PBEsol+D3(BJ) gives Cd2HgS2Se (space group Cm) a volume per atom of 25 Å³ per atom.
PBE gives Si2GeP4 (space group P21/m) a volume per atom of 23 Å³ per atom.